parallel bilayer of Bi2Se3 in AbCaB BcAbC stacking, stacking order: bottom → top, anions: uppercase
functional: r2SCAN+rVV10
remark: not checked against measurements
energy relative to AbCaB CaBcA stacking: 113.03 meV per unit cell
spacing of the atomic planes bounding the van der Waals gap: 3.700 Å